Simulation summary

FePtNi2 (I4/mmm), Pt_Ni[0] center (site 2 of 2), supercell size: 48 atoms
functional: PBEsol
density of states within about 0.4 eV of the Fermi energy: 0.914 states/eV per atom
spin polarisation of the electronic states near the Fermi level: -49.39 %
net spin magnetic moment per cell: 56.22 Bohr magnetons
maximum site-projected spin moment: 3.040 Bohr magnetons

Ba3ScTa2O9 (P-3m1), H_O center (next to 2 Ta), on 1 of 18 sublattice sites
functional: r²SCAN
density of states within about 0.4 eV of the Fermi energy: 0.285 states/eV per atom